{"formula": "CrOPdSe", "sg": "#6", "xc": "PET-OMat-S (machine-learned potential)", "remark": "doubtful: it relaxed to a cell whose proportions differ from the given one's by over 8%", "volume per atom [Å^3/atom]": 16.0}
{"formula": "Gd3Ni6Si2", "sg": "#229", "xc": "PBE+U", "ΔEf [eV per atom]": -0.59}
{"formula": "GeN2Zn", "sg": "#166", "case": "+0.5% biaxial strain in the (10-10) plane", "xc": "DFT-PBEsol", "lattice parameter along the a axis [Å]": 2.954, "c-axis length [Å]": 15.15, "volumetric mass density [g/cm3]": 7.197, "average nearest-neighbour interatomic distance [Å]": 2.074, "shortest N–neighbor distance in the first coordination shell [Å]": 2.029, "longest N–neighbour distance in the first coordination sphere [Å]": 2.227}
{"formula": "Si2TiW", "sg": "#26", "case": "-0.75% uniaxial strain along [010]", "xc": "DFT-r2SCAN", "longest W–neighbour distance in the first coordination sphere [Å]": 2.596, "mean transverse normal strain [%]": 0.226}